Computed values

When an ordered monolayer of the phosphonic acid C10H6F17O3P (R-PO(OH)2 → RPO3H* + H*, R = 1H,1H,2H,2H-perfluorodecyl, H* on a surface anion) on clean hexagonal La2O3(0001) (packing density 2.49 molecules/nm², 1 per supercell) is calculated with rev-vdW-DF2 (remark: protons moved, so the layer isn't quite the equation's product; includes a rearrangement of the surface), the number of gauche bonds in the tails is 0 per cell, the mean number of bonds to the surface is 6 per molecule and the mean bond length from the molecule's O to the surface's La is 2.68 Å.
When an ordered monolayer of the phosphonic acid C11H25O4P (R-PO(OH)2 → RPO3H* + H*, R = 11-hydroxyundecyl, H* on a surface anion) on adsorbate-free GaN(10-10) (packing density 4.06 molecules/nm², 2 per supercell) is calculated with rev-vdW-DF2 (remark: protons moved, so the layer isn't quite the equation's product), the number of gauche bonds in the tails is 0 per cell, the mean number of bonds to the surface is 1.5 per molecule and the mean bond length from the molecule's O to the surface's Ga is 1.86 Å.
When an ordered monolayer of the thiol C11H24OS (R-SH → RS* + ½ H2, R = 11-hydroxyundecyl) on bare Al(111) (4.84 molecules per nm², 1 per cell) is calculated with rev-vdW-DF2, the number of gauche bonds in the tails is 0 per cell, the mean number of bonds to the surface is 2 per molecule and the mean bond length from the molecule's S to the surface's Al is 2.45 Å.
We ran rev-vdW-DF2 on an ordered monolayer of the carboxylic acid C19H38O2 (R-COOH → RCOO* + H*, R = octadecyl, H* on a surface anion) on adsorbate-free RuO2(110) (packing density 3.4 molecules/nm², 2 per supercell) (remark: r2SCAN+rVV10's magnetism here may be an artefact; without spin, though the layer may be magnetic) and found that its number of gauche bonds in the tails is 0 per cell, its mean number of bonds to the surface is 1.5 per molecule and its mean bond length from the molecule's O to the surface's Ru is 2.09 Å.
We ran rev-vdW-DF2 on an ordered monolayer of the carboxylic acid C19H38O2 (R-COOH → RCOO* + ½ H2, R = octadecyl) on adsorbate-free TiN(100) (packing density 3.74 molecules/nm², 1 per supercell) and found that its number of gauche bonds in the tails is 0 per cell, its mean number of bonds to the surface is 2 per molecule and its mean bond length from the molecule's O to the surface's Ti is 2.08 Å.
When an ordered monolayer of the sulfonic acid C12H26O3S (R-SO3H → RSO3* + ½ H2, R = dodecyl) on pristine Ta(110) (packing density 3.72 molecules/nm², 2 per supercell) is calculated with rev-vdW-DF2, the number of gauche bonds in the tails is 0 per cell, the mean number of bonds to the surface is 2.5 per molecule and the mean bond length from the molecule's O to the surface's Ta is 2.21 Å.
When an ordered monolayer of the carboxylic acid C12H25NO2 (R-COOH → RCOO* + H*, R = 11-aminoundecyl, H* on a surface anion) on bare anatase TiO2(101) (2.58 molecules per nm², 1 per cell) is calculated with rev-vdW-DF2, the number of gauche bonds in the tails is 0 per cell, the mean number of bonds to the surface is 2 per molecule and the mean bond length from the molecule's O to the surface's Ti is 2.08 Å.
We ran rev-vdW-DF2 on an ordered monolayer of the alcohol C18H38O (R-OH → RO* + H*, R = octadecyl, H* on a surface anion) on unpassivated (010) face of β-Ga2O3 (packing density 2.91 molecules/nm², 2 per supercell) and found that its number of gauche bonds in the tails is 0 per cell, its mean number of bonds to the surface is 1.5 per molecule and its mean bond length from the molecule's O to the surface's Ga is 1.94 Å.
When an ordered monolayer of the carboxylic acid C12H24O3 (R-COOH → RCOO* + ½ H2, R = 11-hydroxyundecyl) on pristine Co(0001) (packing density 3.81 molecules/nm², 1 per supercell) is calculated with rev-vdW-DF2, the number of gauche bonds in the tails is 0 per cell, the mean number of bonds to the surface is 2 per molecule and the mean bond length from the molecule's O to the surface's Co is 1.97 Å.
When an ordered monolayer of the silanetriol C11H24O3Si (O-H* + R-Si(OH)3 → O-Si(OH)2R* + H2O, R = undec-10-enyl) on hexagonal 4H-SiC(0001) with one OH per top-layer Si (packing density 4.07 molecules/nm², 1 per supercell) is calculated with rev-vdW-DF2 (remark: on the hexagonally stacked one of this polytype's two terraces; the silanes aren't cross-linked), the number of gauche bonds in the tails is 0 per cell, the mean number of bonds to the surface is 1 per molecule and the bond length from the molecule's Si to the surface's O is 1.66 Å.
When an ordered monolayer of the carboxylic acid C7H5F9O2 (R-COOH → RCOO* + H*, R = 1H,1H,2H,2H-perfluorohexyl, H* on a surface anion) on adsorbate-free rutile-type SnO2(110) (packing density 2.33 molecules/nm², 1 per supercell) is calculated with rev-vdW-DF2 (remark: sensitive to the slab's thickness), the number of gauche bonds in the tails is 0 per cell, the mean number of bonds to the surface is 2 per molecule and the mean bond length from the molecule's O to the surface's Sn is 2.17 Å.
When an ordered monolayer of the thiol C8H18S (R-SH → RS* + ½ H2, R = octyl) on pristine Cu(110) (packing density 3.72 molecules/nm², 1 per supercell) is calculated with rev-vdW-DF2 (remark: without the metal adatoms that real thiolates bind), the number of gauche bonds in the tails is 0 per cell, the mean number of bonds to the surface is 2 per molecule and the mean bond length from the molecule's S to the surface's Cu is 2.24 Å.
We ran rev-vdW-DF2 on an ordered monolayer of the alcohol C4H10O (R-OH → RO* + H*, R = butyl, H* on a surface anion) on bare tetragonal SrTiO3(001), SrO-ended (packing density 4.95 molecules/nm², 3 per supercell) and found that its number of gauche bonds in the tails is 0 per cell, its mean number of bonds to the surface is 2 per molecule and its mean bond length from the molecule's O to the surface's Sr is 2.54 Å.
We ran rev-vdW-DF2 on an ordered monolayer of the carboxylic acid C11H5F17O2 (R-COOH → RCOO* + ½ H2, R = 1H,1H,2H,2H-perfluorodecyl) on pristine Au(111) (packing density 2.29 molecules/nm², 1 per supercell) (remark: without the herringbone reconstruction) and found that its number of gauche bonds in the tails is 0 per cell, its mean number of bonds to the surface is 2 per molecule and its mean bond length from the molecule's O to the surface's Au is 2.24 Å.
When an ordered monolayer of the sulfonic acid C10H5F17O3S (R-SO3H → RSO3* + H*, R = 1H,1H,2H,2H-perfluorodecyl, H* on a surface anion) on bare AlN(10-10) (2.59 molecules per nm², 2 per cell) is calculated with rev-vdW-DF2, the number of gauche bonds in the tails is 2 per cell, the mean number of bonds to the surface is 2 per molecule and the mean bond length from the molecule's O to the surface's Al is 1.87 Å.
When an ordered monolayer of the phosphonic acid C8H19O3P (R-PO(OH)2 → RPO3H* + ½ H2, R = octyl) on pristine Re(0001) (packing density 3.81 molecules/nm², 1 per supercell) is calculated with rev-vdW-DF2, the number of gauche bonds in the tails is 0 per cell, the mean number of bonds to the surface is 3 per molecule and the mean bond length from the molecule's O to the surface's Re is 2.32 Å.
We ran rev-vdW-DF2 on an ordered monolayer of the phosphonic acid C18H39O3P (R-PO(OH)2 → RPO3H* + ½ H2, R = octadecyl) on adsorbate-free ZrN(100) (packing density 3.18 molecules/nm², 1 per supercell) and found that its number of gauche bonds in the tails is 0 per cell, its mean number of bonds to the surface is 2 per molecule and its mean bond length from the molecule's O to the surface's Zr is 2.21 Å.
We ran rev-vdW-DF2 on an ordered monolayer of the phosphonic acid C8H19O3P (R-PO(OH)2 → RPO3H* + ½ H2, R = octyl) on adsorbate-free RuAl(110) (packing density 3.19 molecules/nm², 2 per supercell) (remark: r2SCAN+rVV10's magnetism here may be an artefact) and found that its number of gauche bonds in the tails is 0 per cell, its mean number of bonds to the surface is 2 per molecule, its mean bond length from the molecule's O to the surface's Al is 1.89 Å and its mean bond length from the molecule's O to the surface's Ru is 2.23 Å.
We ran rev-vdW-DF2 on an ordered monolayer of the thiol C18H38S (R-SH → RS* + ½ H2, R = octadecyl) on bare tetragonal W2N(001), of the β-Mo2N type (3.64 molecules per nm², 2 per cell) and found that its number of gauche bonds in the tails is 0 per cell, its mean number of bonds to the surface is 2 per molecule and its mean bond length from the molecule's S to the surface's W is 2.54 Å.
When an ordered monolayer of the alcohol C8H18O (R-OH → RO* + ½ H2, R = octyl) on pristine Ni(111) (packing density 5.5 molecules/nm², 2 per supercell) is calculated with rev-vdW-DF2, the number of gauche bonds in the tails is 0 per cell, the mean number of bonds to the surface is 3 per molecule and the mean bond length from the molecule's O to the surface's Ni is 1.98 Å.
We ran rev-vdW-DF2 on an ordered monolayer of the carboxylic acid C19H38O2 (R-COOH → RCOO* + ½ H2, R = octadecyl) on bare WC(0001), ending in W (5.47 molecules per nm², 2 per cell) (remark: a carboxylate has bent over, and binds through its carbon too) and found that its number of gauche bonds in the tails is 0 per cell, its mean number of bonds to the surface is 3.5 per molecule, its mean bond length from the molecule's O to the surface's W is 2.07 Å and its mean bond length from the molecule's C to the surface's W is 2.50 Å.
We ran rev-vdW-DF2 on an ordered monolayer of the amine C8H19N (R-NH2 → RNH2*, R = octyl) on bare Ti(0001) (3.85 molecules per nm², 2 per cell) (remark: r2SCAN+rVV10's magnetism here may be an artefact; without spin, though the layer may be magnetic) and found that its number of gauche bonds in the tails is 0 per cell, its mean number of bonds to the surface is 1 per molecule and its mean bond length from the molecule's N to the surface's Ti is 2.23 Å.
When an ordered monolayer of the amine C4H11N (R-NH2 → RNH2*, R = butyl) on bare CoSi2(111), ending in a Si-Co-Si trilayer (packing density 5.47 molecules/nm², 2 per supercell) is calculated with rev-vdW-DF2 (remark: not every molecule is bonded to the surface), the number of gauche bonds in the tails is 0 per cell, the mean number of bonds to the surface is 0.5 per molecule and the bond length from the molecule's N to the surface's Si is 1.95 Å.
We ran rev-vdW-DF2 on an ordered monolayer of the alcohol C18H38O (R-OH → RO* + H*, R = octadecyl, H* on a surface anion) on bare ZnO(10-10) in the wurtzite structure (packing density 2.98 molecules/nm², 1 per supercell) and found that its number of gauche bonds in the tails is 0 per cell, its mean number of bonds to the surface is 1 per molecule and its bond length from the molecule's O to the surface's Zn is 1.94 Å.